Computed values

With PBE, we obtain for tetragonal yttrium tantalate (YTaO₄) (P4̄m2) (remark: doubtful) an electron band mass of 0.68 m₀.
With rev-vdW-DF2, we obtain for trigonal ordered WSe₀.₂₅Te₁.₇₅ (P3m1) (remark: doubtful) an electron band mass of 0.52 m₀.